formula & theory & remark & reaction energy with each species adsorbed separately [eV] \\
\hline
the reaction MoOCl4* + Al* → MoOCl3* + AlCl* on Mo(110) & RPBE//rev-vdW-DF2 & this method puts whole depositions too far uphill & -0.96 \\
the reaction CH2C(CH)CH2O* + O* → CH2C(C)CH2O* + OH* on Ru(10-15) & rev-vdW-DF2 & not checked against measurements & -0.33 \\